First-principles data

With DFT (PBEsol), we obtain for Mo<sub>5</sub>ZrN<sub>6</sub> in C2/m (+1.6% equibiaxial strain in (001), other strain components zero) a calculated bandgap of 0.00 eV.
With PBE+U, we obtain for Eu2Ni12As4P3 in P-6 an average volume per atom of 13.7 A^3/atom.
Calculations on TiHfSi<sub>4</sub> in C2/m with DFT (LDA) yield a formation energy of -0.65 eV per atom.
Calculations on AlGaNP in Pmm2 (+2% equibiaxial strain in (001), other strain components zero) with DFT (PBE) (remark: doubtful) yield an electronic density of states near the Fermi level (within about 0.2 eV) of 0.026 states/eV per atom.